MgHf4N5 (space group I4/m) by r²SCAN -> intraband plasma energy at the r2SCAN level 6.23 eV, ρ(300 K) for 8 nm × 8 nm wire from r2SCAN 17.3 micro-ohm cm, electrical resistivity due to phonon scattering at 77 K, calculated with Ziman's formula and the r2SCAN functional 1.94 micro-ohm cm, Drude momentum relaxation time at T = 300 K calculated with r²SCAN 7.5 fs, temperature coefficient of the phonon-limited resistivity at 300 K 0.429 % per K, resistivity ratio of the least conductive to the most conductive direction at the r2SCAN level 1.92
CuIn2AsS2 (space group Cm) by DD-r2SCANH with spin-orbit coupling -> DD-r²SCANH Eg(min. direct) − Eg(fundamental) 0.00 eV